Simulation summary

Calculations on Sb migration by the vacancy mechanism in ZrSi2 [Cmcm] (on Si's site, paired with a vacancy of Si, axes c < a < b) with DFT (r2SCAN) (remark: not checked against measurements; activation energies built on it missed their lab check) yield an in-plane migration barrier, (010) plane of 1.05 eV, an Em (3D), upper bound of 2.47 eV and an E_saddle,max (solute hops) − E_min (solute–vacancy pair) of 0.77 eV.
With DFT (r2SCAN), we obtain for K migration by the vacancy mechanism in NiAl [Pm-3m] (on Al's site, paired with a vacancy of Al) (remark: not checked against measurements; activation energies built on it missed their lab check) a migration barrier in all three dimensions of 2.68 eV and an E_saddle,max (solute hops) − E_min (solute–vacancy pair) of 2.68 eV.
Calculations on migration of the gallium interstitial in iridium oxide (IrO₂) [P4₂/mnm] with RPBE on r2SCAN geometries (remark: not checked against measurements) yield a migration energy along [001] of 0.29 eV, a migration barrier in all three dimensions of 1.44 eV and a formation energy of the highest transition state for Ga migration, referenced to bulk Ga of 2.54 eV.
Calculations on diffusion of the interstitial B along the (114)[1-10] symmetric tilt grain boundary in C11b MoSi2 with RPBE (remark: not checked against measurements) yield a migration barrier along [221̄] of 1.75 eV.